DFT results

With DFT-HSE06, we obtain for Gd3ZnAlS7 (P63, #173) a computed minimum direct band gap of 3.31 eV.

With HSE06+D3, we obtain for Ag2SnTeSe2 (Cmc21, #36) a computed minimum direct band gap of 0.86 eV, a density of 6.05 g cm⁻³ and an E_hull (compound itself excluded from the hull) of 86 meV per atom.